(2×1)-reconstructed Si(100) carrying one H on every dimer atom, etch step (*Ge)2(*GeH)SiH + HCl(g) → (*Ge)2SiHCl + *GeH2 (HCl breaking the Si-Ge dimer bond; Ge in place of three of the site's Si neighbours), cell area 1.18 nm² | transition-state theory on HSE06-D3(BJ)//r2SCAN+rVV10 (remark: r2SCAN+rVV10 missed its lab check on barriers) | log10 of the pseudo-first-order rate constant in s⁻¹ per free site, from the gas at 1 Torr and 25 °C: -17.8 | log10 of the pseudo-first-order rate constant in s⁻¹ per free site, from the gas at 1 Torr and 250 °C: -8.8 | log10 of the pseudo-first-order rate constant in s⁻¹ per free site, from the gas at 1 Torr and 600 °C: -3.9 | log10 of the first-order rate constant in s⁻¹ for reaction of the adsorbed reactant at 25 °C: -12.1 | log10 of the first-order rate constant in s⁻¹ for reaction of the adsorbed reactant at 250 °C: -2.3